DFT results

## Cl-decorated O vacancy near the interface of amorphous SiO2 on amorphous InGaZnO4 (interface model 2), 0.5 Å into the a-InGaZnO4 from interface 2
DFT-HSE06 results
remark: one site in one model; the defect moves or rebonds away from this site; a lower structure may be missing; includes a wider rearrangement of the stack; not checked against measurements
defect passivation energy, Cl2 molecule reference, mid-gap Fermi level of amorphous InGaZnO4 (negative = energy released): -0.51 eV
DFT reaction energy of HCl passivation with 1/2 H2 by-product, EF at mid-gap in amorphous InGaZnO4 (negative values exothermic): 0.47 eV